[PBEsol] LaFe3B4O12 (R32), S substituting for O (site 3 of 3), 4.17% S (remark: not the ground state): total spin moment per cell = 30 μ_B, maximum local spin moment = 3.931 μ_B
[HISS] AgCu4F8 (C2/m), neutral F vacancy (V_F) (site 2 of 3), 26-atom simulation cell: total spin moment per cell = 5 μ_B, maximum local spin moment = 0.843 μ_B
[TM] delafossite AgInO2 (R-3m), Ca dopant on an In site (Ca_In), 1 in every 7 substituted (remark: doubtful): total spin moment per cell = 0.000 μ_B, maximum local spin moment = 0.000 μ_B
[LDA] C3N (Cmmm), S dopant on a N site (S_N), x_S = 25%: total spin moment per cell = 0.930 μ_B, maximum local spin moment = 0.496 μ_B
[N12] BaTiAs2O8 (C2/m), Ge dopant on an As site (Ge_As), 1 in every 8 substituted: total spin moment per cell = 1.001 μ_B, maximum local spin moment = 0.657 μ_B
[rVV10] stibnite Sb2S3 (Pnma), Ni substituting for Sb (5-fold site), 1 in 16: total spin moment per cell = 1 μ_B, maximum local spin moment = 0.544 μ_B
[SCAN+rVV10] RbSc5Te8 (C2/m), neutral Te vacancy (site 2 of 4), 28-atom cell (remark: doubtful: the moment doesn't fit the electron count, so bands are partly filled on this k-mesh): total spin moment per cell = 1.558 μ_B, maximum local spin moment = 0.188 μ_B
[r2SCAN+rVV10] MnIrPt2 (P4/mmm), neutral Mn on the Ir site (Mn_Ir), 32-atom simulation cell (remark: doubtful: the run may have ended in a false, metastable or unconverged electronic or spin state): total spin moment per cell = 4.352 μ_B
[HSE06] MgZn3Sn2O8 (Imm2), neutral Zn vacancy (V_Zn) (6-fold site), 28-atom simulation cell (remark: doubtful): total spin moment per cell = 2 μ_B
[PBEsol] Y3SbO7 (Cmcm), Ge substituting for Sb, 1 in 4 (remark: doubtful: the moment doesn't fit the electron count, so bands are partly filled on this k-mesh): total spin moment per cell = 0.642 μ_B, maximum local spin moment = 0.112 μ_B
[PBEsol] Y3Sc5N8 (Pm), neutral Sc vacancy (V_Sc) (site 1 of 5), 32-atom simulation cell (remark: doubtful): total spin moment per cell = 0.965 μ_B
[WC] beta-Si3N4, Nb dopant on a Si site (Nb_Si), 1 in every 18 substituted: total spin moment per cell = 1 μ_B, maximum local spin moment = 0.662 μ_B
[vdW-DF-cx] MgHgCdTe3 (P3m1), Cu dopant on a Cd site (Cu_Cd) (site 2 of 2), x_Cu = 16.7% (remark: doubtful): total spin moment per cell = 0.295 μ_B, maximum local spin moment = 0.060 μ_B
[PBEsol] M-carbon (C) (C2/m), neutral Li interstitial, 32-atom cell: total spin moment per cell = 0.997 μ_B, maximum local spin moment = 0.151 μ_B
[r2SCAN+D3(BJ)] AlSBr (C2/m), Mg substituting for Al, 1 in 12: total spin moment per cell = 1 μ_B, maximum local spin moment = 0.480 μ_B
[r2SCAN] ullmannite-type IrSbS, Br dopant on a S site (Br_S), 1 in every 8 substituted (remark: doubtful: the moment doesn't fit the electron count, so bands are partly filled on this k-mesh): total spin moment per cell = 0.775 μ_B, maximum local spin moment = 0.088 μ_B
[r2SCAN] akimotoite (MgSiO3) (R-3), Au substituting for Si, 1 in 8: total spin moment per cell = 1 μ_B, maximum local spin moment = 0.377 μ_B
[r2SCAN] BaTi2HfO6 (Pmn21), Rb substituting for Ba, 1 in 4: total spin moment per cell = 7 μ_B, maximum local spin moment = 0.697 μ_B
[LDA] NaAlPO4F (C2/c), Ge dopant on a P site (Ge_P), 1 in every 4 substituted: total spin moment per cell = 1 μ_B, maximum local spin moment = 0.345 μ_B
[PBEsol] FeGa3 (P42/mnm), Na substituting for Fe, 1 in 8 (remark: doubtful): total spin moment per cell = 0.333 μ_B, maximum local spin moment = 0.078 μ_B
[PBEsol] FrMnSb (P4/nmm), neutral native Fr interstitial (Fr_i), 24-atom simulation cell: total spin moment per cell = 0.997 μ_B, maximum local spin moment = 3.863 μ_B
[r2SCAN] Cu2B2SSe3 (C2), As dopant on a S site (As_S), 1 in every 4 substituted (remark: doubtful: the moment doesn't fit the electron count, so bands are partly filled on this k-mesh): total spin moment per cell = 0.889 μ_B, maximum local spin moment = 0.131 μ_B
[optB88-vdW] wurtzite ZnS, Cr dopant on a Zn site (Cr_Zn), x_Cr = 12.5%: total spin moment per cell = 4 μ_B, maximum local spin moment = 3.752 μ_B
[WC] V2AlF9 (P-3m1), Ti substituting for V, 1 in 6: total spin moment per cell = 11 μ_B, maximum local spin moment = 1.968 μ_B